Crystal  Symmetry  Case  Method  Remark  Result
Sc2ZrN3  #164  Pb_Zr, substitution level 1/4  r2SCAN+SOC  -  near-Fermi-level density of states (DOS, window half-width ≈ 0.4 eV) 0.184 states/eV per atom
Bi2O2Te  #139  Ru_Bi, substitution level 1/10  PBEsol  -  near-Fermi-level density of states (DOS, window half-width ≈ 0.4 eV) 0.201 states/eV per atom; spin polarisation in the vicinity of the Fermi level 13.31 %; cell spin magnetic moment 0.995 μ_B; largest atomic spin magnetic moment 0.719 μ_B
Ca2MgZn4Ge3  #115  In_Mg, substitution level 1/4  r²SCAN  -  near-Fermi-level density of states (DOS, window half-width ≈ 0.4 eV) 0.189 states/eV per atom
TiCoGe  #157  Ru_Ge (next to 3 Co and 6 Ti), substitution level 1/9  r²SCAN  -  near-Fermi-level density of states (DOS, window half-width ≈ 0.4 eV) 0.550 states/eV per atom; spin polarisation in the vicinity of the Fermi level 2.87 %
Ru3CoRh2Al6  #65  Pt_Co, substitution level 1/4  SOGGA  -  near-Fermi-level density of states (DOS, window half-width ≈ 0.4 eV) 0.472 states/eV per atom
Ta3TiVC5  #107  Vac_Ta[0] (site 3 of 3), 50-atom simulation cell  EV93  -  near-Fermi-level density of states (DOS, window half-width ≈ 0.4 eV) 0.326 states/eV per atom
Ir2Pt  #164  -  vdW-DF2  -  near-Fermi-level density of states (DOS, window half-width ≈ 0.4 eV) 1.194 states/eV per atom
Zr5Ge4  #193  Mo_Zr (8-fold site), substitution level 1/20  LDA  -  near-Fermi-level density of states (DOS, window half-width ≈ 0.4 eV) 0.449 states/eV per atom
Hf4PtSe6Te4  #156  V_Se[0] (site 2 of 6), 45-atom simulation cell  rev-vdW-DF2  -  near-Fermi-level density of states (DOS, window half-width ≈ 0.4 eV) 0.290 states/eV per atom
B1 InAs  -  Mo_In, substitution level 1/16  LDA  doubtful  near-Fermi-level density of states (DOS, window half-width ≈ 0.4 eV) 0.474 states/eV per atom
CoGaSn  #216  -  HISS  -  near-Fermi-level density of states (DOS, window half-width ≈ 0.4 eV) 0.435 states/eV per atom
ScPd12Sn3  P4/mmm  neutral Sc-on-Pd antisite (site 3 of 5), 32-atom cell  PBEsol  -  near-Fermi-level density of states (DOS, window half-width ≈ 0.4 eV) 0.409 states/eV per atom
Pd3Se2  #63  Cl_Se (8-fold site), substitution level 1/12  r²SCAN  -  near-Fermi-level density of states (DOS, window half-width ≈ 0.4 eV) 0.566 states/eV per atom
In4N2PAs  #1  -  SOGGA  -  near-Fermi-level density of states (DOS, window half-width ≈ 0.4 eV) 0.143 states/eV per atom
Ni10Sn3  #176  In_Sn, substitution level 1/6  LDA  -  near-Fermi-level density of states (DOS, window half-width ≈ 0.4 eV) 1.236 states/eV per atom
Ir4Cu  #87  -  HSE06  -  near-Fermi-level density of states (DOS, window half-width ≈ 0.4 eV) 0.636 states/eV per atom; GH 185.2 GPa; Young's modulus (Voigt–Reuss–Hill average) 469.7 GPa; elastic stiffness coefficient c11 542.9 GPa; elastic stiffness coefficient c12 233.7 GPa; elastic stiffness coefficient c13 239.7 GPa
NbW3Si8  P4/mmm  Sb substituting for Si (site 4 of 4), 1 in 32  HISS  -  near-Fermi-level density of states (DOS, window half-width ≈ 0.4 eV) 0.141 states/eV per atom
LaNiN  #131  Cl_N, substitution level 1/8  HSE06  -  near-Fermi-level density of states (DOS, window half-width ≈ 0.4 eV) 0.251 states/eV per atom
ω-Ti  -  Li_Ti (14-fold site), 2.78% Li doping  r²SCAN  -  near-Fermi-level density of states (DOS, window half-width ≈ 0.4 eV) 1.014 states/eV per atom
Hf2CoGe2  #65  Ir_Co, substitution level 1/6  r2SCAN+rVV10  -  near-Fermi-level density of states (DOS, window half-width ≈ 0.4 eV) 0.416 states/eV per atom
Ir2Rh  #123  Ir_Rh[0], 54-atom simulation cell  HSE06  -  near-Fermi-level density of states (DOS, window half-width ≈ 0.4 eV) 0.791 states/eV per atom
V3W5  #229  Nb_W (next to 6 V and 2 W), substitution level 1/20  r2SCAN+SOC  -  near-Fermi-level density of states (DOS, window half-width ≈ 0.4 eV) 0.705 states/eV per atom
Co2In3AgCu4  #38  -  TM  -  near-Fermi-level density of states (DOS, window half-width ≈ 0.4 eV) 0.466 states/eV per atom; spin polarisation in the vicinity of the Fermi level -34.06 %; largest atomic spin magnetic moment 1.650 μ_B
Sn3Te4  #166  Te_Sn[0] (site 2 of 2), 28-atom simulation cell  rVV10  -  near-Fermi-level density of states (DOS, window half-width ≈ 0.4 eV) 0.513 states/eV per atom